| Compound | Method | Remark | Result |
|---|---|---|---|
| NaCl(100) on top of MgSe(100) | r2SCAN+rVV10 with HSE06 band edges | - | valence band lineup (NaCl measured from MgSe) -3.59 eV; conduction band lineup (NaCl measured from MgSe) 0.56 eV |
| CuInTe2(001) on top of cubic CuI(100), fit 2 | r2SCAN+rVV10 with dielectric-dependent hybrid r2SCAN band edges | not checked against measurements | valence band lineup (CuInTe2 measured from CuI) 0.41 eV; conduction band lineup (CuInTe2 measured from CuI) -1.75 eV |